orthorhombic WGe$_5$C$_6$ [C222]
functional: PBEsol
near-Fermi-level density of states (DOS, window half-width ≈ 0.4 eV): 0.321 states/eV per atom
VRH shear modulus G: 105.8 GPa
Young's modulus (Voigt–Reuss–Hill average): 264.9 GPa
ν$_H$: 0.252
longitudinal wave velocity of the polycrystalline aggregate: 6.772 km/s
shear sound speed (polycrystalline): 3.900 km/s

tetragonal ScYAs$_2$O$_8$ [I-4m2]
functional: LDA
remark: doubtful: it includes the strain energy of another functional's geometry
formation energy per atom: -2.6 eV per atom